{"formula": "elementary step Ir(CH₂CHCH₂)(CO)₃* + O* → Ir(CO)₃* + CH₂CH(CH₂)O* on Ir(100)", "xc": "optB88-vdW//rev-vdW-DF2", "remark": "this method puts whole depositions too far uphill", "surface reaction energy ΔE, each adsorbate in its own cell [eV]": -0.24}